Computed values

The reaction O-H* + Mo(NMe2)4 → O-Mo(NMe2)3* + HNMe2 (Mo(NMe2)4 = tetrakis(dimethylamido)molybdenum) at a full inhibitor layer of acetylacetone (enol) (bound by Hacac + OH* → C5H7O2* + H2O; 3.6 per nm²) on amorphous Al2O3 with 7.2 OH per nm² (1.11 nm² cell) was studied in rev-vdW-DF2//r²SCAN+rVV10 (remark: not checked against measurements; a surface atom is drawn up, over an unknown barrier; an unconfirmed saddle; one patch of a glass that a learned potential made; the slab has a lower form), where its transition-state energy relative to the separated reactants equals 2.69 eV, its reaction barrier from the adsorbed state equals 3.27 eV and its ΔETS, inhibited minus uninhibited surface, each at its best site equals 3.58 eV.

Within optB88-vdW//r²SCAN+rVV10, the reaction O-[C8H11O2Si]* + MoCl5 → O-MoCl4* + [C8H11O2Si]Cl at a full inhibitor layer of trimethoxy(phenyl)silane (bound by SiPh(OMe)3 + H* → SiC8H11O2* + CH4O; 2.1 per nm²) on a-SiO₂ slab with 4.1 surface OH per nm² (supercell area of 1.45 nm²) (remark: not checked against measurements; an unconfirmed saddle; one patch of a glass that a learned potential made; the slab has a lower form) is found to have a transition-state energy relative to the separated reactants of 1.33 eV and a reaction barrier from the adsorbed state of 2.19 eV.

The reaction [CH3S]* + MoCl5 → Cl* + [CH3S]MoCl4* at a full inhibitor layer of methanethiol (bound by MeSH → CH3S* + ½ H2; 8.1 per nm²) on clean (110) facet of W (supercell area of 1.48 nm²) was studied in rev-vdW-DF2//r²SCAN+rVV10 (remark: not checked against measurements; a lower path may exist; from a constrained structure, not a true saddle), where its transition-state energy relative to the separated reactants equals 0.87 eV.

Within optB88-vdW//r²SCAN+rVV10, the reaction [C2H3O2]* + MoCl5 → Cl* + [C2H3O2]MoCl4 at a full inhibitor layer of acetic acid (bound by AcOH + NH2* → C2H3O2* + NH3; 4.3 per nm²) on a-Si₃N₄ with 4.3 NH₂/nm² and 4.3 NH/nm² (supercell area of 1.16 nm²) (remark: not checked against measurements; an unconfirmed saddle; its edge-sharing tetrahedra may be unusually reactive; one patch of a glass that a learned potential made; the slab has a lower form) is found to have a transition-state energy relative to the separated reactants of 0.96 eV and a reaction barrier from the adsorbed state of 1.85 eV.

Within r²SCAN+rVV10, the reaction Ru(dmbd)(CO)3 → Ru(dmbd)(CO)2* + CO* (Ru(dmbd)(CO)3 = tricarbonyl(2,3-dimethylbutadiene)ruthenium) at a full inhibitor layer of ethanol (bound by EtOH → C2H5O* + ½ H2; 5.7 per nm²), less one molecule per cell, on clean (0001) facet of Ru (supercell area of 1.57 nm²) (remark: not checked against measurements; the inhibitors move aside, over an unknown barrier; the top may be a constrained point on the way into the layer) is found to have a transition-state energy relative to the separated reactants of 0.73 eV.

The reaction Ru(EtCp)2 → C14H17Ru* + H* (by C-H scission, on the surface's metal atoms; Ru(EtCp)2 = bis(ethylcyclopentadienyl)ruthenium) at a full inhibitor layer of N,N-dimethylaniline (bound by PhNMe2 → C8H10N* + ½ H2; 2.2 per nm²) on pristine (100) surface of TiN (supercell area of 1.78 nm²) was studied in optB88-vdW//r²SCAN+rVV10 (remark: not checked against measurements; a higher saddle may lie on the way), where its transition-state energy relative to the separated reactants equals 2.25 eV and its ΔETS, inhibited minus uninhibited surface, each at its best site equals 2.04 eV.

The reaction O-H* + HfCp(NMe2)3 → O-Hf(C5H5)(NMe2)2* + HNMe2 (HfCp(NMe2)3 = (cyclopentadienyl)tris(dimethylamido)hafnium) at a full inhibitor layer of hexanethiol (bound by HexSH + OH* → C6H13S* + H2O; 4.2 per nm²) on amorphous HfO2 with 6.7 OH per nm² (1.19 nm² cell) was studied in r²SCAN+rVV10 (remark: not checked against measurements; from a constrained structure, not a true saddle; one patch of a glass that a learned potential made), where its transition-state energy relative to the separated reactants equals 4.43 eV, its reaction barrier from the adsorbed state equals 5.12 eV and its ΔETS, inhibited minus uninhibited surface, each at its best site equals 6.16 eV.